(cyclopentadienyl)tris(dimethylamido)hafnium adsorbed on a full inhibitor layer of 1,3-dimethylimidazol-2-ylidene (bound by IMe + H* → C5H9N2*; 0.7 per nm²) on amorphous SiO2 with 4.1 OH/nm² (1.45 nm² surface unit cell, gas-phase pressure of 10 Pa) was studied in transition-state theory on rev-vdW-DF2//r2SCAN+rVV10 (remark: not checked against measurements; one patch of a glass that a learned potential made; the slab has a lower form; with estimated vibrations), where its log10 of the fractional coverage of physisorbed or chemisorbed intact molecules in equilibrium with the gas at 250 °C, not counting reactions equals -11.8. MoOCl4 adsorbed on a full inhibitor layer of bis(dimethylamino)dimethylsilane (bound by SiMe2(NMe2)2 → SiC4H12N* + C2H6N*; 1.1 per nm²) on bare TiN(100) slab (1.78 nm² surface unit cell, gas-phase pressure of 10 Pa) was studied in transition-state theory on optB88-vdW//r2SCAN+rVV10 (remark: not checked against measurements; with estimated vibrations), where its log10 of the fractional coverage of physisorbed or chemisorbed intact molecules in equilibrium with the gas at 400 °C, not counting reactions equals 0.0. Si2H6 adsorbed on amorphous Si3N4 surface with 4.3 NH2 nm⁻² and 4.3 NH nm⁻² (1.16 nm² surface unit cell, gas-phase pressure of 10 Pa) was studied in transition-state theory on r2SCAN+rVV10 (remark: not checked against measurements; one patch of a glass that a learned potential made; the slab has a lower form), where its log10 of the fractional coverage of physisorbed or chemisorbed intact molecules in equilibrium with the gas at 250 °C, not counting reactions equals -7.8. HfI4 adsorbed on a full inhibitor layer of acetylacetone (enol) (bound by Hacac + OH* → C5H7O2* + H2O; 3.3 per nm²), less one molecule per cell, on amorphous HfO2 with 6.7 OH/nm² (1.19 nm² surface unit cell, gas-phase pressure of 10 Pa) was studied in transition-state theory on r2SCAN+rVV10 (remark: not checked against measurements; one patch of a glass that a learned potential made; with estimated vibrations), where its log10 of the fractional coverage of physisorbed or chemisorbed intact molecules in equilibrium with the gas at 250 °C, not counting reactions equals -1.2.